Calculated properties

r2SCAN meta-GGA predicts that a neutral Sc vacancy in Sc2O2Se in I4/mmm (45-atom cell) (remark: doubtful) has a net spin magnetic moment per cell of 0.310 μB and a highest spin moment of any atom of 0.062 μB.
DFT (PBE) gives a neutral vacant silicon site (Vac_Si) (site 3 of 3) in rhombohedral SnSi5C6 in R3 (24-atom cell) (remark: doubtful: the moment doesn't fit the electron count, so bands are partly filled on this k-mesh) a net spin magnetic moment per cell of 0.875 μB and a highest spin moment of any atom of 0.186 μB.
r2SCAN meta-GGA predicts that tin replacing phosphorus (Sn_P) in ferroelectric CsH2PO4 (25% Sn) has a net spin magnetic moment per cell of 1 μB and a highest spin moment of any atom of 0.160 μB.
r²SCANh gives bismuth replacing cadmium (Bi_Cd) in trigonal PbCdSSe in P3m1 (1 in 9) (remark: doubtful) a net spin magnetic moment per cell of 1 μB.
PW91 predicts that a neutral vacant boron site (Vac_B) in cristobalite-type BPO4 (30-atom cell) has a net spin magnetic moment per cell of 3 μB and a highest spin moment of any atom of 0.586 μB.
revPBE+D3(BJ) predicts that a neutral tellurium antisite on the antimony site (Te_Sb) in rhombohedral Sb2Te3 in R-3m (under -1% of biaxial strain in the (0001) plane, 35-atom cell) (remark: doubtful) has a net spin magnetic moment per cell of 0.000 μB and a highest spin moment of any atom of 0.000 μB.
DFT (PBE) predicts that a neutral C vacancy (next to 3 Si and 1 Ti) in TiSiC2 in P63mc (32-atom cell) (remark: doubtful: the moment doesn't fit the electron count, so bands are partly filled on this k-mesh) has a net spin magnetic moment per cell of 0.625 μB and a highest spin moment of any atom of 0.088 μB.
DFT (PBE) gives lead replacing scandium (Pb_Sc) in rhombohedral scandium zinc indium oxide (ScZnInO4) in R3m (1 in 4) (remark: doubtful) a net spin magnetic moment per cell of 0.122 μB and a highest spin moment of any atom of 0.029 μB.
r²SCAN+rVV10 gives Pb substituting for In in InTe in P63/mmc (1 in 16) (remark: doubtful: the moment doesn't fit the electron count, so bands are partly filled on this k-mesh) a net spin magnetic moment per cell of 0.556 μB and a highest spin moment of any atom of 0.069 μB.
r2SCAN meta-GGA gives selenium replacing bromine (Se_Br) in hexagonal RbSn2AsBr2 in P-6m2 (1 in 8) (remark: doubtful: the moment doesn't fit the electron count, so bands are partly filled on this k-mesh) a net spin magnetic moment per cell of 0.639 μB and a highest spin moment of any atom of 0.054 μB.
DFT (PBEsol) gives lanthanum replacing zirconium (La_Zr) in anatase-type ZrO2 (1 in 18) a net spin magnetic moment per cell of 1 μB and a highest spin moment of any atom of 0.109 μB.
r2SCAN meta-GGA gives a neutral vacant manganese site (Vac_Mn) in tetragonal intermetallic KMnBi in P4/nmm (24-atom cell) (remark: doubtful: the moment doesn't fit the electron count, so bands are partly filled on this k-mesh) a net spin magnetic moment per cell of 3.548 μB and a highest spin moment of any atom of 4.253 μB.